First-principles data

Q: What does PBEsol give for cubic SrTiO3 (Pm-3m) (remark: doubtful)?
A: The hole conductivity effective mass (directional harmonic mean) is 1.126 mₑ.

Task: estimate the PET-MAD-S 1.6 (machine-learned potential) result for PdPtSi2 (P21/m, monoclinic) (m/n superlattice, m = 3, n = 3).
Answer: formation energy -0.60 eV/atom

Task: estimate the GLLB-SC result for Sn2Ge2SSe3 (Pm, monoclinic) (m/n superlattice, m = 4, n = 4).
Answer: conduction-band effective mass 0.25 mₑ

Q: What does optB88-vdW give for a two-dimensional crystal of PtNiSe2?
A: The density of states within about 0.2 eV of the Fermi energy is 0.647 states/eV per atom.

Q: What does LDA give for CrFeC2 (P-6m2, hexagonal)?
A: The density of states within about 0.4 eV of the Fermi energy is 0.765 states/eV per atom, the spin polarisation near the Fermi level is 10.44 % and the highest spin moment of any atom is 1.114 μ_B.

Q: What does PBE give for PbSiSnGe (Pm, monoclinic) (m/n superlattice, m = 1, n = 1)?
A: The density of states within about 0.4 eV of the Fermi energy is 0.205 states/eV per atom.

Task: estimate the PBE result for epsilon-Ti2N (P42/mnm, tetragonal).
Answer: density of states within about 0.4 eV of the Fermi energy 0.522 states/eV per atom

Task: estimate the mBJ result for Li3PSe2S2 (Fmm2, orthorhombic) (m/n superlattice, m = 1, n = 1).
Answer: computed energy band gap 3.09 eV

Q: What does LDA give for Nb2S3Te (P3m1) (remark: doubtful)?
A: The density of states within about 0.4 eV of the Fermi energy is 0.758 states/eV per atom.

Q: What does PBE give for SnPb (P4/mmm, tetragonal) (m/n superlattice, m = 1, n = 1)?
A: The atomic volume is 30.1 Å3/atom.

Q: What does PBE+D3(BJ) give for a sheet of VS2 (two layers, turned 180°, S over a hollow)?
A: The vacuum work function is 5.97 eV.

Q: What does WC give for TaNbSb4 (P2/m) (1 + 1 superlattice)?
A: The formation energy is -0.20 eV/atom.

Task: estimate the PBE result for YNiC2 (Amm2).
Answer: formation energy -0.41 eV/atom

Task: estimate the EAM (force field) result for Fe4CoCuNi2 (P4/mmm) (1 + 1 superlattice).
Answer: second-order elastic constant C44 91.54 GPa

Q: What does PBE give for PtSTe (P3m1, trigonal)?
A: The density of states within about 0.4 eV of the Fermi energy is 0.262 states/eV per atom.

Task: estimate the PBEsol+D3(BJ) result for NaAgSe (P4/nmm) (1 + 1 superlattice).
Answer: formation energy -0.47 eV/atom